First-principles data

| Compound | Space group | Method | Result |
|---|---|---|---|
| Pd₅MgSe | #123 | DFT (r2SCAN) | plasma energy in r2SCAN 3.32 eV; resistivity at 300 K of a square wire 8 nm wide in r2SCAN 40.2 μΩ cm; phonon-limited resistivity at 77 K by Ziman's formula 5.04 μΩ cm; rise of the phonon-limited resistivity with temperature at 300 K in r2SCAN 0.35 % per K; Drude lifetime of the electrons at 300 K in r2SCAN 16.2 fs; ratio of the highest to the lowest resistivity by direction in r2SCAN 1.58 |
| TlGe2SbSe6 | P1 | DFT (PBEsol) | net magnetic moment 0.00 μB/atom |
| BiPbZr₆ | #200 | DFT (r2SCAN) | formation energy -0.25 eV/atom |
| SrLu₂O₇B₂ | #62 | DFT (r2SCAN) | formation energy -3.26 eV/atom |
| AuKTe | #51 | DD-r2SCANH with spin-orbit coupling | computed band gap 2.64 eV |
| Li2SrOBr2 | Cmc21 | DFT (r2SCAN) | formation energy -2.12 eV/atom |
| Sn₂LiAs₂ | #166 | isotropic Eliashberg theory in r2SCAN | superconducting temperature by isotropic Eliashberg theory 2.7 K |
| Te₃O₅F₂ | #4 | a learned potential, harmonic, on a structure that the potential relaxed and DFT didn't | lowest optical phonon at Γ (negative if imaginary) by a learned potential 39 cm⁻¹; highest phonon at Γ without the LO shift by a learned potential 827 cm⁻¹; lowest phonon among the waves that double the cell (negative if imaginary) by a learned potential 16 cm⁻¹; most imaginary phonon (negative, or 0 if there is none) by a learned potential 0 cm⁻¹; top of the phonon spectrum by a learned potential 873 cm⁻¹; mean phonon frequency by a learned potential 323 cm⁻¹ |
| ZnLi₂Se₂ | #156 | HSE06, on the structure from r2SCAN, of the electrons alone, at long wavelengths | refractive index in HSE06 2.304; birefringence in HSE06 0.042 |
| SnF | #191 | vdW-DF-cx | volume 23.5 Å³/atom |
| NbBrCl₃ | #12 | hybrid DFT (HSE06) | computed band gap 2.03 eV |
| TiGaLiS₄ | #82 | DD-r2SCANH with spin-orbit coupling | excess of the least direct gap over the band gap by DD-r2SCANH 0.38 eV |